According to DFT-HSE06, an N vacancy near the interface of Si3N4 on the polar faces of GaN (2.2 Å into the amorphous Si3N4 from interface 2, the N face, (000-1), of GaN against Si3N4, at a site bonded to 3 Si) (remark: one site in one model; a nearby site is lower; a lower state of another sort isn't counted; its rebonding leaves an atom further out short of a bond; not converged with the cell's size; this method missed its lab check) has a trap energy E$_{T}$ − E$_{V}$ for the +3/+1 transition, with respect to the GaN valence band of 1.42 eV, a thermodynamic transition level (+3/+1), energy below the conduction band edge of GaN of 1.79 eV, a +3/+1 trap level above the valence band edge of amorphous Si$_{3}$N$_{4}$ of 1.07 eV and an E$_{c}$ − E(+3/+1), amorphous Si$_{3}$N$_{4}$ of 3.37 eV.

According to DFT-HSE06, substitutional Ga on the As site near the interface of HfO$_{2}$ on GaAs(110) (5.2 Å into the GaAs from interface 1, the upper (110) face of GaAs against HfO2, at a site bonded to 4 Ga, Fermi level at the VBM of GaAs, against α-Ga and grey As) (remark: one site in one model; its depth differs with its charge; a hybrid's energy for a metal is a doubtful reference; not checked against measurements) has a formation energy (q = +2) of 2.66 eV.